Computed values

Within HLE16, a neutral vanadium interstitial in VGeO4 (I-4) (cell size N_atoms = 30) is found to have a net spin moment of the cell of 9.999 μB and a largest spin moment on one atom of 2.844 μB.
A neutral O vacancy (site 5 of 6) in Mg2CuTeO6 (P1) (30-atom cell) was studied in DFT-PBEsol, where its net spin moment of the cell equals 3 μB and its largest spin moment on one atom equals 0.632 μB.
A P_S center (next to 2 Sn and 1 Ti) in TiSn3S8 (R-3m) (1 of 16 replaced) was studied in r2SCAN+rVV10, where its net spin moment of the cell equals 1 μB and its largest spin moment on one atom equals 0.331 μB.
Within DFT-r2SCAN, a Cd_La center (site 2 of 2) in triclinic La2W2O9 (1 of 4 replaced) is found to have a net spin moment of the cell of 1 μB and a largest spin moment on one atom of 0.475 μB.
Within SOGGA, a F_O center (site 1 of 3) in CsNbP2O8 (C2/m) (1 of 24 replaced) is found to have a net spin moment of the cell of 1.001 μB and a largest spin moment on one atom of 0.287 μB.
Within PBEsol+D3, a neutral As_i center in In5GaP4As2 (P3m1) (cell size N_atoms = 36) (remark: doubtful) is found to have a net spin moment of the cell of 0.349 μB and a largest spin moment on one atom of 0.041 μB.
Within DFT-r2SCAN, Se substituting for Cl (1-fold site) in Rb2PdHg2Cl8 (C2/m) (1 in 16) is found to have a net spin moment of the cell of 1 μB and a largest spin moment on one atom of 0.351 μB.
Within DFT-r2SCAN, a La_Y center in Y2MnS4 (I4_1/amd) (1 of 8 replaced) is found to have a net spin moment of the cell of 20 μB and a largest spin moment on one atom of 4.446 μB.
N substituting for O (site 1 of 3) in KGaCr2O8 (C2/m) (1 in 24) was studied in r2SCAN+rVV10, where its net spin moment of the cell equals 1 μB and its largest spin moment on one atom equals 0.623 μB.
Within AM05, a Pb_Al center in YAlO3 (Pnma) (1 of 8 replaced) is found to have a net spin moment of the cell of 1 μB and a largest spin moment on one atom of 0.268 μB.
Within DFT-r2SCAN, a Cr_Fe center in H4FeO2Br2 (C2/m) (1 of 5 replaced) (remark: doubtful: the run may have ended in a false, metastable or unconverged electronic or spin state) is found to have a net spin moment of the cell of 19.98 μB.
Within HSE12s, a neutral La_Cu center in quadruple perovskite LaFe4Cu3O12 (cell size N_atoms = 40) (remark: doubtful) is found to have a net spin moment of the cell of 30 μB and a largest spin moment on one atom of 4.075 μB.
Mn substituting for Y in Y3ScO6 (R-3) (8.33% Mn) was studied in WC, where its net spin moment of the cell equals 4 μB and its largest spin moment on one atom equals 3.613 μB.
Within DFT-r2SCAN, a S_As center (site 2 of 4) in Al3B3As4Sb2 (P3m1) (1 of 12 replaced) (remark: doubtful) is found to have a net spin moment of the cell of 0.269 μB and a largest spin moment on one atom of 0.074 μB.
A Sb_Ge center in K3H2GeNO3 (P-1) (1 of 4 replaced) was studied in mBEEF, where its net spin moment of the cell equals 1 μB and its largest spin moment on one atom equals 0.252 μB.
A Se_Ni center in 2H-BaNiO3 (1 of 6 replaced) was studied in DFT-PBEsol, where its net spin moment of the cell equals 2 μB and its largest spin moment on one atom equals 0.657 μB.